First-principles data

DFT (r2SCAN) predicts that Zr_Hf in Hf (P63/mmc) has a local magnetic moment on Zr of 0 μB, an Ω_rel of 1.1 Å^3 and a d_min(Zr-Hf) of 3.14 Å.